DFT results

With r²SCAN+rVV10, we obtain for Hf(NEtMe)4 adsorbed on Si(100)-(2×1), with one Cl on each dimer atom (not dissociated, surface concentration 0.42E14 cm-2) (remark: the gap nearly closes, so it's sensitive to the cell and method) a closest-contact distance between adsorbate Hf and surface Cl atoms not bonded to each other of 4.17 Å, a maximum change in Hf–N bond length upon adsorption of -0.017 Å and a maximum change in C–H bond length upon adsorption of 0.011 Å.